Calculated properties

ordered Sn0.5Ge0.5O2 (P-42_1m), (100) slab, thickness t = 6.9 Å; r²SCAN (remark: doubtful: it includes the strain energy of another functional's geometry); surface energy: 1.31 J/m2
AuTlSe2 (I-4m2), (100) slab, thickness t = 5.5 Å; PET-MAD-S 1.6 (machine-learned potential); surface energy: 0.14 J/m2
Ti2Mo2CN3 (Imm2), (100) slab, thickness t = 5.7 Å; GGA-PBEsol; surface energy: 2.63 J/m2
Ni2GeSi (P21/m), (010) surface, 6.8 Å film; GGA-PBE; surface energy: 1.59 J/m2
ordered AlP0.6As0.4 (R3m), (11-20) slab, thickness t = 7.9 Å; PET-OMAD-S+D3(BJ) (machine-learned potential); surface energy: 1.17 J/m2
CoNi3 (P6_3/mmc), (0001) slab, thickness t = 4.0 Å; SevenNet-l3i5 (machine-learned potential); surface energy: 1.89 J/m2
B2 TiZn (Pm-3m), (110) surface, 8.8 Å film; MACE-MPA-0 (machine-learned potential); surface energy: 1.60 J/m2
α-CsCl, (110) slab, thickness t = 11.5 Å; revTPSS (remark: doubtful: it includes the strain energy of another functional's geometry); surface energy: 0.13 J/m2
TiTaSi4 (Amm2), (010) slab, thickness t = 5.3 Å; MACE-MPA-0 (machine-learned potential); surface energy: 2.09 J/m2
BaCO3 (Pnma), (001) slab, thickness t = 17.7 Å; PET-OMat-S+D3(BJ) (machine-learned potential); surface energy: 0.64 J/m2
Y2Al3As2 (C2/m), (001) slab, thickness t = 21.0 Å; GGA-PBEsol; surface energy: 0.69 J/m2
alpha-Ti (P6_3/mmc), (0001) slab, thickness t = 9.2 Å; EAM (force field); surface energy: 1.28 J/m2; vs measured: Ti (P63/mmc): mean surface energy 1.7 J/m²
B2 RuTi (Pm-3m), (110) slab, thickness t = 6.5 Å; GGA-PBE (remark: doubtful: it includes the strain energy of another functional's geometry); surface energy: 2.58 J/m2
AlB2 (P6/mmm), (11-20) slab, thickness t = 10.5 Å; GGA-PBE (remark: doubtful: it includes the strain energy of another functional's geometry); surface energy: 2.24 J/m2
GaSb, (110) slab, thickness t = 13.2 Å; GGA-PBE; surface energy: 0.46 J/m2
VGe2 (P6_222), (0001) slab, thickness t = 10.9 Å; r²SCAN (remark: doubtful: it includes the strain energy of another functional's geometry); surface energy: 1.41 J/m2
MnP-type NiSi (Pnma), (100) surface, 5.1 Å film; RPBE; surface energy: 2.03 J/m2
MgGeAs2 (I-42d), (110) surface, 6.3 Å film; GGA-PBEsol; surface energy: 0.66 J/m2
SnSiO4 (C2221), (110) surface, 5.1 Å film; PW91 (remark: doubtful: it includes the strain energy of another functional's geometry); surface energy: 0.37 J/m2
K2Na3Cl5 (I4/mmm), (100) surface, 8.4 Å film; PBE+D3 (remark: doubtful: it includes the strain energy of another functional's geometry); surface energy: 0.37 J/m2
In (I4/mmm), (001) surface, 11.6 Å film; GGA-PBE; surface energy: 0.38 J/m2; vs measured: In (I4/mmm): mean surface energy 0.63 J/m² (generally measured just below melting point)
Pt, (110) slab, thickness t = 15.2 Å; EAM (force field); surface energy: 1.75 J/m2; vs measured: Pt (Fm-3m): mean surface energy 2.28 J/m² (at the melting point)
NiS (Fm-3m), (110) slab, thickness t = 9.9 Å; PET-OMat-S (machine-learned potential); surface energy: 0.58 J/m2
RuNiAl3 (I4mm), (100) slab, thickness t = 9.2 Å; GGA-PBE (remark: doubtful: it includes the strain energy of another functional's geometry); surface energy: 2.27 J/m2
NiCu (P-6m2), (11-20) surface, 8.6 Å film; GGA-PBE (remark: doubtful: it includes the strain energy of another functional's geometry); surface energy: 1.94 J/m2
Ga-I, (001) slab, thickness t = 6.7 Å; PET-OMAD-S (machine-learned potential); surface energy: 0.62 J/m2; vs measured: Ga (Cmce): mean surface energy 0.767 J/m² (283 to 293 K)
Pd2Si (P-62m), (10-10) surface, 22.2 Å film; PET-OMAD-S (machine-learned potential); surface energy: 1.69 J/m2
Cu2TlTe2 (I4/mmm), (100) surface, 7.8 Å film; LDA (remark: doubtful: it includes the strain energy of another functional's geometry); surface energy: 0.46 J/m2
InS (Pnnm), (010) slab, thickness t = 16.0 Å; GGA-PBE; surface energy: 0.76 J/m2
hcp La (P63/mmc), (10-10) surface, 15.9 Å film; revPBE+D3(BJ) (remark: doubtful: it includes the strain energy of another functional's geometry); surface energy: 1.13 J/m2
C54 TiSi2, (001) slab, thickness t = 6.4 Å; GGA-PBEsol; surface energy: 2.15 J/m2
Ga2AlSbAs2 (P3m1), (11-20) slab, thickness t = 6.2 Å; GGA-PBEsol; surface energy: 0.67 J/m2